Simulation summary

orthorhombic CdCoSnO4 in Imma; HSE06; max. abs. magnetic moment per Co atom (within atomic spheres) 2.63 Bohr magnetons
monoclinic Mn3O2(BO3) in P2/m; HSE06; max. abs. magnetic moment per Mn atom (within atomic spheres) 4.23 Bohr magnetons
monoclinic TlPbCoCl5 in C2/c; HSE06; max. abs. magnetic moment per Co atom (within atomic spheres) 2.61 Bohr magnetons
LiMgMoCl6 in P-31c; HSE06; max. abs. magnetic moment per Mo atom (within atomic spheres) 2.12 Bohr magnetons